Calculated properties

tetragonal TiZrBa2O6 (P4/mmm) (+1% uniaxial strain along [001]) was studied in rigid-ion Morse (force field), where its volume per atom equals 14 Å3/atom.